Computed values

When ordered In0.8Ga0.2N (P21) (carriers: electrons) is calculated with HSE06 with spin-orbit coupling where it matters, at 300 K, the density of states effective mass for electrons m_de with the HSE06 hybrid functional is 0.09 m₀.

When Mg3Al2SnTe8 (P-4) (carriers: electrons) is calculated with HSE06 with spin-orbit coupling where it matters, at 300 K, the density of states effective mass for electrons m_de with the HSE06 hybrid functional is 0.28 m₀.

We ran HSE06 with spin-orbit coupling where it matters, at 300 K on BiIn4Sb3O16 (P-1) (carriers: electrons) and found that its density of states effective mass for electrons m_de with the HSE06 hybrid functional is 0.26 m₀.

When Hg4InGa7O16 (R-3m) (carriers: electrons) is calculated with HSE06 with spin-orbit coupling where it matters, at 300 K, the density of states effective mass for electrons m_de with the HSE06 hybrid functional is 0.21 m₀.